{"formula": "a-SiO2 (4.1 OH/nm²)", "case": "reaction O-H* + Ru(EtCp)2 → O-Ru(EtCp)* + EtCpH (Ru(EtCp)2 = bis(ethylcyclopentadienyl)ruthenium) at a full inhibitor layer of (diethylamino)trimethylsilane (bound by SiMe3(NEt2) + H* → SiC3H9* + C4H11N; 2.8 per nm²), less one molecule per cell,, 10 Pa gas pressure, 1.45 nm² cell", "xc": "transition-state theory on ωB97M-V//r2SCAN+rVV10", "remark": "not checked against measurements; one patch of a glass that a learned potential made; the slab has a lower form; with estimated vibrations", "log10 of the net rate per site in s⁻¹, ignoring competing reactions (150 °C)": -24.8, "log10 of the net rate per site in s⁻¹, ignoring competing reactions (250 °C)": -20.7, "log10 of the net rate per site in s⁻¹, ignoring competing reactions (350 °C)": -17.9}
{"formula": "low-density a-InGaZnO4 model with ρ = 5.24 g·cm⁻³", "case": "In atom (bonded to 6 O; 3.94 Å from the defect) at an O vacancy (charge 0; the missing O was bonded to 2 In and 1 Ga; nearest metals In at 2.4 Å, In at 2.5 Å, Ga at 3.1 Å, Ga at 3.4 Å and In at 3.5 Å)", "xc": "LAK on r2SCAN geometries", "remark": "such values missed their lab check, which had only other elements; a learned potential made the glass", "quadrupole coupling C_Q of ¹¹⁵In [MHz]": 142}